Formula & Symmetry & Case & Functional & Average DOS within approximately ±0.4 eV of the Fermi level [states/eV per atom] \\
\hline
SnGeSi & P3m1 & neutral Si vacancy (next to 4 Sn), 24-atom cell & DFT (LDA) & 0.208 \\